DFT results

With r2SCAN meta-GGA, we obtain for C1 Cr4 Ga2 N1 [No. 164] a Cr 3d partial density of states at the Fermi level per eV per Cr atom of 0.82, a Ga 4s partial density of states at the Fermi level per eV per Ga atom of 0.019, a Ga 4p partial density of states at the Fermi level per eV per Ga atom of 0.12, a C 2p partial density of states at the Fermi level per eV per C atom of 0.14 and a N 2p partial density of states at the Fermi level per eV per N atom of 0.096. Calculations on Sc3I7Br [P3m1] with r²SCAN+rVV10 yield a Sc 3d partial density of states at the Fermi level per eV per Sc atom of 1.24, an I 5p partial density of states at the Fermi level per eV per I atom of 0.033 and a Br 4p partial density of states at the Fermi level per eV per Br atom of 0.054. With r2SCAN meta-GGA, we obtain for N1 Sb2 Ti4 [No. 139] a Ti 3d partial density of states at the Fermi level per eV per Ti atom of 0.95, a Sb 5s partial density of states at the Fermi level per eV per Sb atom of 0.008, a Sb 5p partial density of states at the Fermi level per eV per Sb atom of 0.19 and a N 2p partial density of states at the Fermi level per eV per N atom of 0.14. With r²SCAN+U, we obtain for Cr4 Cu3 O12 [No. 204] a Cu 3d partial density of states at the Fermi level per eV per Cu atom of 0.018, a Cr 3d partial density of states at the Fermi level per eV per Cr atom of 0.46 and an O 2p partial density of states at the Fermi level per eV per O atom of 0.18. Calculations on Ga1 Mo1 Ti3 [No. 63] with r2SCAN meta-GGA yield a Ti 3d partial density of states at the Fermi level per eV per Ti atom of 1.05, a Mo 4d partial density of states at the Fermi level per eV per Mo atom of 0.50, a Ga 4s partial density of states at the Fermi level per eV per Ga atom of 0.048 and a Ga 4p partial density of states at the Fermi level per eV per Ga atom of 0.34. Calculations on ZrTe [P4/nmm] with r²SCAN+rVV10 yield a Zr 4d partial density of states at the Fermi level per eV per Zr atom of 0.65, a Te 5s partial density of states at the Fermi level per eV per Te atom of 0.005 and a Te 5p partial density of states at the Fermi level per eV per Te atom of 0.053. Calculations on Bi4 La5 S1 [No. 71] with r²SCAN+rVV10 yield a La 5d partial density of states at the Fermi level per eV per La atom of 0.45, a La 4f partial density of states at the Fermi level per eV per La atom of 0.068, a Bi 6s partial density of states at the Fermi level per eV per Bi atom of 0.002, a Bi 6p partial density of states at the Fermi level per eV per Bi atom of 0.093 and a S 3p partial density of states at the Fermi level per eV per S atom of 0.027. With r²SCAN+rVV10, we obtain for Ba2 P1 Rh1 [No. 38] a Ba 5d partial density of states at the Fermi level per eV per Ba atom of 0.17, a Rh 4d partial density of states at the Fermi level per eV per Rh atom of 0.24 and a P 3p partial density of states at the Fermi level per eV per P atom of 0.15. With r2SCAN meta-GGA, we obtain for Mn1 Pd2 Te3 [No. 12] a Mn 3d partial density of states at the Fermi level per eV per Mn atom of 0.34, a Pd 4d partial density of states at the Fermi level per eV per Pd atom of 0.48, a Te 5s partial density of states at the Fermi level per eV per Te atom of 0.017 and a Te 5p partial density of states at the Fermi level per eV per Te atom of 0.64. Calculations on Ga1 Ge1 Pt6 Sr2 [No. 12] with r2SCAN meta-GGA yield a Sr 4d partial density of states at the Fermi level per eV per Sr atom of 0.12, a Pt 5d partial density of states at the Fermi level per eV per Pt atom of 0.21, a Ga 4s partial density of states at the Fermi level per eV per Ga atom of 0.050, a Ga 4p partial density of states at the Fermi level per eV per Ga atom of 0.26, a Ge 4s partial density of states at the Fermi level per eV per Ge atom of 0.043 and a Ge 4p partial density of states at the Fermi level per eV per Ge atom of 0.28. With r2SCAN meta-GGA, we obtain for Fe1 Nb4 Ru5 [No. 12] a Nb 4d partial density of states at the Fermi level per eV per Nb atom of 0.37, a Fe 3d partial density of states at the Fermi level per eV per Fe atom of 0.59 and a Ru 4d partial density of states at the Fermi level per eV per Ru atom of 0.42. Calculations on Sc2WFe5B2 [P4/mbm] with r2SCAN meta-GGA yield a Sc 3d partial density of states at the Fermi level per eV per Sc atom of 0.75, a W 5d partial density of states at the Fermi level per eV per W atom of 0.92, a Fe 3d partial density of states at the Fermi level per eV per Fe atom of 0.89 and a B 2p partial density of states at the Fermi level per eV per B atom of 0.24. With r²SCAN+rVV10, we obtain for Sb3Se2 [R-3m] a Sb 5s partial density of states at the Fermi level per eV per Sb atom of 0.15, a Sb 5p partial density of states at the Fermi level per eV per Sb atom of 0.33 and a Se 4p partial density of states at the Fermi level per eV per Se atom of 0.70. With r²SCAN+rVV10, we obtain for Y8Te4Se3S [R-3m] an Y 4d partial density of states at the Fermi level per eV per Y atom of 0.55, a Te 5s partial density of states at the Fermi level per eV per Te atom of 0.005, a Te 5p partial density of states at the Fermi level per eV per Te atom of 0.055, a Se 4p partial density of states at the Fermi level per eV per Se atom of 0.032 and a S 3p partial density of states at the Fermi level per eV per S atom of 0.021. With r2SCAN meta-GGA, we obtain for Cu1 Ni3 Se4 [No. 115] a Cu 3d partial density of states at the Fermi level per eV per Cu atom of 0.32, a Ni 3d partial density of states at the Fermi level per eV per Ni atom of 1.14 and a Se 4p partial density of states at the Fermi level per eV per Se atom of 0.62. Calculations on C1 Co6 N1 Zn2 [No. 123] with r2SCAN meta-GGA yield a Co 3d partial density of states at the Fermi level per eV per Co atom of 0.72, a Zn 3d partial density of states at the Fermi level per eV per Zn atom of 0.014, a C 2p partial density of states at the Fermi level per eV per C atom of 0.15 and a N 2p partial density of states at the Fermi level per eV per N atom of 0.10.